formula, space group, case, method, remark, result
AlGa₇As₈, F4̄3m, "Li_Al, an ordered alloy", DD-RSH-CAM, "spin-orbit coupling matters here, and is left out; may be too deep", transition level ε(-/2-) measured from the VBM 0.42 eV; transition level ε(-/2-) measured down from the CBM 1.29 eV
A-type lanthanum oxide, -, "Hf_La, net spin 1 μB at charge 0 and 0 μB at charge -1, in a metastable form at charge 0", HSE06 hybrid DFT, one charge is never the lowest (negative U), transition level ε(0/-) measured from the VBM 4.82 eV; transition level ε(0/-) measured down from the CBM 0.42 eV
Al₄Sb₃As, P4̄3m, "O_Sb, an ordered alloy", r²SCAN+rVV10 with HSE06 band edges, "spin-orbit coupling matters here, and is left out; this method missed its lab check", transition level ε(+/-) measured from the VBM 0.62 eV; transition level ε(+/-) measured down from the CBM 0.80 eV
diamond (carbon), -, "(Mg_C–Sn_C) defect complex, in its lowest form at each charge", HSE06 hybrid DFT, -, "transition level ε(+/0) measured from the VBM 0.77 eV; shift per unit pressure of the (+1/0) defect level measured from the valence band edge, E_T − E_V 2 meV/GPa; pressure dependence of the (+1/0) level depth below E_C, d(E_C − E_T)/dP 4 meV/GPa"